Computed values

[DFT-r2SCAN] Ag3In3Sc2 [No. 47]: nearest-neighbour bond length d(Ag–In) = 3.02 angstrom, nearest-neighbour bond length d(Sc–Ag) = 3.03 angstrom, nearest-neighbour bond length d(Sc–In) = 3.07 angstrom
[r²SCAN + SOC] C10H11BrO3 [No. 9]: hole-band spin splitting = 1 meV, CB spin splitting = 1 meV